DFT results

[r²SCAN-L] Au5AgGa (space group P4/mmm), neutral Au vacancy (12-fold site), 28-atom cell: density of states within about 0.4 eV of the Fermi level = 0.308 states/eV per atom
[HSE12s] CuNi4Y2P3 (space group P-4m2, tetragonal), V_Y⁰, supercell of 40 atoms: density of states within about 0.4 eV of the Fermi level = 0.334 states/eV per atom
[hybrid DFT (HSE06)] ordered Sn0.375Ge0.5625Si0.0625 (space group Cm, monoclinic), Sn_i⁰, supercell of 32 atoms: density of states within about 0.4 eV of the Fermi level = 0.082 states/eV per atom
[mBEEF] AlPtMo6 (space group P-4m2, tetragonal), O_i⁰, supercell of 32 atoms: density of states within about 0.4 eV of the Fermi level = 0.637 states/eV per atom
[HISS] MoP (molybdenum phosphide) (space group P3m1, trigonal): density of states within about 0.4 eV of the Fermi level = 0.300 states/eV per atom
[r²SCAN+D3(BJ)-ATM] Ta2Hf3Ge3 (space group P6_3/mcm, hexagonal), Ne_i⁰, supercell of 32 atoms: density of states within about 0.4 eV of the Fermi level = 0.479 states/eV per atom
[r²SCAN+rVV10+SOC] RuPb2 (space group P42/mnm): density of states within about 0.4 eV of the Fermi level = 0.459 states/eV per atom
[hybrid DFT (HSE06)] GaIrFe (space group P-62m, hexagonal), V_Fe⁰, supercell of 27 atoms: density of states within about 0.4 eV of the Fermi level = 0.261 states/eV per atom, spin polarisation near the Fermi level = 2.88 %, net spin moment of the cell = 28.23 μB, largest spin moment on one atom = 3.491 μB
[hybrid DFT (HSE06)] TiWTa2C4 (space group Cmmm, orthorhombic), Ta_W⁰, supercell of 32 atoms: density of states within about 0.4 eV of the Fermi level = 0.256 states/eV per atom
[DFT (PBEsol)] Co3Fe2Ge (space group P-3m1, trigonal), V_Ge⁰, supercell of 36 atoms (remark: doubtful): density of states within about 0.4 eV of the Fermi level = 0.798 states/eV per atom, spin polarisation near the Fermi level = -47.93 %, net spin moment of the cell = 58.78 μB
[SCAN] Y2MgS3 (space group P-3m1, trigonal) (remark: doubtful): density of states within about 0.4 eV of the Fermi level = 0.236 states/eV per atom
[vdW-DF-cx] Cr3Si (space group Pm-3n), As substituting for Cr, 1 in 24: density of states within about 0.4 eV of the Fermi level = 0.743 states/eV per atom
[r²SCAN+SOC] Bi5ZnSr8 (space group I-4, tetragonal), H_i⁰, supercell of 28 atoms: density of states within about 0.4 eV of the Fermi level = 0.334 states/eV per atom
[rVV10] hexagonal Sb2Te (remark: doubtful): density of states within about 0.4 eV of the Fermi level = 0.169 states/eV per atom
[r²SCAN+SOC] Sn3AlZn4SrBa (space group I2_12_12_1, orthorhombic) (remark: doubtful): density of states within about 0.4 eV of the Fermi level = 0.224 states/eV per atom
[DFT (PBEsol)] Re3As7 (space group Im-3m, cubic), Ge_As (next to 1 As and 3 Re), substitution level 1/28: density of states within about 0.4 eV of the Fermi level = 0.426 states/eV per atom
[hybrid DFT (HSE06)] Au7Rh (space group Fm-3m, cubic), Ag_Au (next to 12 Au), substitution level 1/28: density of states within about 0.4 eV of the Fermi level = 0.412 states/eV per atom
[rVV10] HfTe3 (hafnium tritelluride) (space group P2_1/m, monoclinic), Zr_Hf, substitution level 1/8: density of states within about 0.4 eV of the Fermi level = 0.359 states/eV per atom
[hybrid DFT (HSE06)] Mo5Sb4 (space group I4/m): density of states within about 0.4 eV of the Fermi level = 0.424 states/eV per atom
[DFT-LDA] SnZnAgZr (space group Pmmm, orthorhombic), Ge_Sn, substitution level 1/8: density of states within about 0.4 eV of the Fermi level = 0.364 states/eV per atom
[AM05] AuTi3C (space group Pm-3m, cubic), O_C, substitution level 1/8: density of states within about 0.4 eV of the Fermi level = 0.755 states/eV per atom
[DFT (r2SCAN)] NiRu3W4 (space group Fmmm, orthorhombic): density of states within about 0.4 eV of the Fermi level = 0.692 states/eV per atom
[DFT (r2SCAN)] Cu7Cr (space group Fm-3m, cubic), Mn_Cr, substitution level 1/4: density of states within about 0.4 eV of the Fermi level = 0.320 states/eV per atom, spin polarisation near the Fermi level = -12.97 %, net spin moment of the cell = 17.01 μB, largest spin moment on one atom = 4.014 μB
[DFT (PBEsol)] InLa2CaO (space group P4/mmm, tetragonal): density of states within about 0.4 eV of the Fermi level = 0.573 states/eV per atom
[BLYP] Au2Y7Te2 (space group Imm2, orthorhombic): density of states within about 0.4 eV of the Fermi level = 0.993 states/eV per atom
[TASK] Mg6VFeO8 (space group P4/mmm): density of states within about 0.4 eV of the Fermi level = 0.215 states/eV per atom, spin polarisation near the Fermi level = -26.96 %, largest spin moment on one atom = 3.644 μB
[rVV10] 1T-hafnium ditelluride, Sr_Hf, substitution level 1/9: density of states within about 0.4 eV of the Fermi level = 0.307 states/eV per atom
[hybrid DFT (HSE06)] Al3TiN4 (space group I4/mmm, tetragonal): density of states within about 0.4 eV of the Fermi level = 0.221 states/eV per atom
[TM] AgIrBa2N (space group P4/mmm, tetragonal), P_N, substitution level 1/6: density of states within about 0.4 eV of the Fermi level = 0.394 states/eV per atom
[DFT (r2SCAN)] Mg4Sc3Ag (space group P4/mmm): density of states within about 0.4 eV of the Fermi level = 0.778 states/eV per atom
[GFN1-xTB (tight binding)] NiAs-type niobium monosulfide, N_S, substitution level 1/18: density of states within about 0.4 eV of the Fermi level = 1.657 states/eV per atom
[DFT (PBEsol)] alpha-titanium(III) oxide, Sb_Ti, substitution level 1/16: density of states within about 0.4 eV of the Fermi level = 0.553 states/eV per atom